Simulation summary

Task: estimate the HSE06 on r²SCAN geometries result for an In atom (with a share of the trapped electrons; neighbours O at 2.14, 2.16 and 2.26 Å; nearest metal Zn at 2.56 Å; 3.63 Å from the defect) at interstitial H (charge -1; as a hydroxyl; nearest metals Zn at 2.3 Å, Zn at 2.4 Å, Ga at 2.6 Å, Zn at 2.6 Å and In at 3.0 Å) in amorphous InGaZnO_x (In/Ga/Zn molar ratio 1/3/6) (remark: such values missed their lab check, which had only other elements; a learned potential made the glass; metals trap two of the electrons, and in HSE06 such forms are almost never as stable as charge +1; includes a lasting rearrangement of the glass).
Answer: ¹¹⁵In quadrupolar coupling constant C_Q 406 MHz and asymmetry η_Q of the quadrupole coupling tensor 0.83

Q: What does LAK with a full core hole on r²SCAN geometries give for an O atom (of a hydroxyl; neighbours Zn at 2.05 Å (which has 5 O), In at 2.22 Å (6 O), In at 2.25 Å (6 O); H at 0.967 Å; 0.97 Å from the defect) at interstitial H (charge +1; as a hydroxyl; nearest metals Zn at 2.6 Å, In at 2.7 Å, In at 2.8 Å, Ga at 3.2 Å and Ga at 3.2 Å) in amorphous InGaZnO4 of low density (5.53 g/cm³) (1 eV broadening, energy scale calibrated to ZnO's measured peak) (remark: not checked against measurements; a learned potential made the glass; includes a lasting rearrangement of the glass)?
A: The absolute height of the 1st of 4 peaks in the oxygen K-edge absorption spectrum is 1.18 Mb, the O K-edge XANES peak height (absolute cross section, 2nd of 4 peaks) is 0.99 Mb, the absolute height of the 3rd of 4 oxygen K-edge absorption peaks is 0.99 Mb and the absolute height of the 4th of 4 oxygen K-edge XAS peaks is 0.45 Mb.

Task: estimate the r²SCAN molecular dynamics result for the recoil ejection of OH from the surface of amorphous HfO2 with 6.7 OH per nm² (kick along the outward normal to the group OH as a whole, which has 2 O-Hf bonds to the surface and whose O lies 1.41 Å below the highest atom, 1.19 nm² cell at 0 K) (remark: not checked against measurements; a learned potential made the glass; the threshold for a recoil of one of its atoms alone could be quite different).
Answer: recoil energy threshold 7.86 eV and ratio of threshold recoil energy to frozen-atom removal energy 1.22

Q: What does RPBE give for diffusion of the interstitial F along the Σ5 (210)[001] symmetric tilt grain boundary in fluorite NiSi2 (remark: not checked against measurements; some host atoms leave their sites in the lowest form)?
A: The E_seg relative to the same defect in bulk NiSi2 (negative = bound) is -1.95 eV.